Calculated properties

NbKRb₂OF₅ [I4mm]; r2SCAN; E_f: -3.06 eV atom⁻¹
CaAs₂S₄ [P1]; r2SCAN+rVV10; avg. Bader charge (Ca): 1.55 e; avg. Bader charge (As): 0.84 e; avg. Bader charge (S): -0.81 e
Ba3Mg2Zn3 [Cmcm]; r2SCAN; Ba 5p electron count per atom (filled states): 6.0; occupied Ba 5p band center relative to the Fermi level: -14.22 eV; Zn 3d electron count per atom (filled states): 10; occupied Zn 3d band center relative to the Fermi level: -7.35 eV
CoSc₂P [Amm2]; r2SCAN; Drude plasma energy ħΩ_p: 2.31 eV; r.m.s. Fermi speed: 2.76 ×10⁵ m/s; product of electrical resistivity ρ and carrier mean free path λ: 27.3 ×10⁻¹⁶ Ω m²; plasma frequency along the direction where it is lowest: 1.64 eV; ħω_p (max): 3.16 eV; ρ × λ (best axis): 15.6 ×10⁻¹⁶ Ω m²
C₁₅H₁₈ClNO₂ [P2₁]; r2SCAN+rVV10; N 2p electron count per atom (filled states): 3.2; band center ε_2p − E_VBM of occupied N states: -6.66 eV; Cl 3p electron count per atom (filled states): 5.1; band center ε_3p − E_VBM of occupied Cl states: -3.38 eV
Zr₃Sc₅N₈ [R3̄m]; r2SCAN; nearest-neighbour Sc–N distance: 2.26 angstrom; nearest-neighbour Zr–N distance: 2.26 angstrom
Ga₄Ir₅Sc [P4/mmm]; r2SCAN; unscreened Drude ħω_p: 5.16 eV; minimum unscreened plasma energy over polarizations: 4.49 eV; energy of the lowest plasmon mode: 21.44 eV; solar absorptance αs (opaque): 45 %; VLT (10 nm film): 32 %; hyperbolic window width: 0.00 eV
ZnAuPt₆ [P4/mmm]; r2SCAN; Im ε_inter at ħω = 0.5 eV: 118; Im ε_inter at ħω = 0.75 eV: 89; Im ε_inter at ħω = 1 eV: 45; Im ε_inter at ħω = 1.25 eV: 31; Im ε_inter at ħω = 1.5 eV: 30; Im ε_inter at ħω = 2 eV: 20
Ga₆Pd₇Zr₄ [Im3̄m]; r2SCAN; Im ε_inter at ħω = 0.5 eV: 63; Im ε_inter at ħω = 0.75 eV: 66; Im ε_inter at ħω = 1 eV: 54; Im ε_inter at ħω = 1.25 eV: 30; Im ε_inter at ħω = 1.5 eV: 18; Im ε_inter at ħω = 2 eV: 16
Rb₅(HF₂)F₄·2H₂O [Pccn]; r2SCAN shifted to the HSE06 gap; long-wavelength index of refraction: 1.43; optical permittivity ε_opt: 2.05; refractive index n (λ = 589 nm): 1.44; optical birefringence (λ → ∞): 0.014; Δn at 589 nm: 0.014; Abbe number: 97
Bi₃PbIn₄ [I4/mcm]; r2SCAN+rVV10; second-order elastic constant C11: 64.1 GPa; second-order elastic constant C12: 57.9 GPa; second-order elastic constant C13: 27.4 GPa; second-order elastic constant C33: 65.6 GPa; second-order elastic constant C44: 18.8 GPa; second-order elastic constant C66: 8.5 GPa
YKSiSe₄ [P2₁]; HSE06; calculated energy gap: 3.11 eV
AgTlTeCl₆ [P312]; r2SCAN+rVV10; nearest-neighbour Te–Cl distance: 2.56 angstrom; nearest-neighbour Ag–Cl distance: 2.73 angstrom; nearest-neighbour Tl–Cl distance: 3.13 angstrom
PbSr₂BaS₄ [Imma]; r2SCAN+rVV10 shifted to the HSE06 gap; refractive index along the a axis at 589 nm: 2.49; nb(589 nm): 2.51; nc(589 nm): 2.49
PtPd₁₄Fe [Amm2]; r2SCAN; DOS(EF): 1.07 per eV per atom
Ir₂Ni₅Fe₂ [C2/m]; r2SCAN; product of resistivity and electron mean free path along the least favourable axis: 19.0 ×10⁻¹⁶ Ω m²; spin polarization of the current: 37 %
PtPd₂Sr₄ [R3̄m]; r2SCAN; C_abs/V of a small sphere in water (400–700 nm): 26 μm²/μm³; C_abs/V of a small sphere in water (700–1350 nm): 9.5 μm²/μm³
BeCs₂Te₂ [Ibam]; HSE06; calculated smallest valence-to-conduction band separation at the same k-point: 3.33 eV; calculated band gap in the presence of spin-orbit coupling: 3.13 eV; calculated direct band gap with SOC: 3.22 eV
RhPdRbF₆ [Imma]; r2SCAN shifted to the HSE06 gap; long-wavelength index of refraction: 1.70; optical permittivity ε_opt: 2.90; refractive index n (λ = 589 nm): 1.76; optical birefringence (λ → ∞): 0.022; Δn at 589 nm: 0.037; Abbe number: 15
SnU₂Ba₃S₉ [P3̄m1]; r2SCAN+rVV10; energy above the convex hull: 91 meV per atom; atomisation energy per atom: 5.12 eV atom⁻¹; mass per unit volume: 5.20 g/cm3; formation energy with SOC: -1.801 eV atom⁻¹
AcSrAsSe [R3m]; HSE06; calculated smallest valence-to-conduction band separation at the same k-point: 1.76 eV; calculated band gap in the presence of spin-orbit coupling: 1.39 eV; calculated direct band gap with SOC: 1.68 eV
Cs3NaPu2Br9 [P-3m1]; r2SCAN+U; avg. Bader charge (Cs): 0.89 e; avg. Bader charge (Na): 0.87 e; avg. Bader charge (Pu): 1.73 e; avg. Bader charge (Br): -0.78 e
ZnNiVO₉P₂ [Pnma]; r2SCAN+U; E_f: -2.23 eV atom⁻¹
PdNi₂Si₂ [C2/m]; r2SCAN; palladium electric field gradient (Vzz): 4.88 ×10²¹ V/m²; electric field gradient asymmetry η at the palladium nucleus: 0.52; magnitude of CQ(Pd): 77.9 MHz; Pd NQR frequency ν_NQR (highest line): 22.3 MHz